Simulation summary

Within hybrid DFT (HSE06), CaPt2SnSi (P4/nmm) is found to have a calculated E_gap of 0.00 eV. Within DFT (r2SCAN), Nd1 S2 (P4/nmm) (remark: 4f levels left out) is found to have a calculated E_gap of 0.00 eV. Co1 K1 O8 S2 (P-1) was studied in hybrid DFT (HSE06), where its calculated E_gap equals 2.70 eV. Li4 S4 Sb1 (Cmcm) was studied in DFT (r2SCAN), where its calculated E_gap equals 0.47 eV. Within hybrid DFT (HSE06), C1 Co2 Ge1 Sn1 Y2 (Cm) is found to have a calculated E_gap of 0.00 eV. Within hybrid DFT (HSE06), Ba3 Na1 O6 Rh1 (R-3c) is found to have a calculated E_gap of 1.32 eV. Ca3(SO4)3·2H2O (C2) was studied in hybrid DFT (HSE06), where its calculated E_gap equals 7.88 eV. Within hybrid DFT (HSE06), B6 Br1 Cs3 H12 S4 (P6_3mc) is found to have a calculated E_gap of 6.02 eV.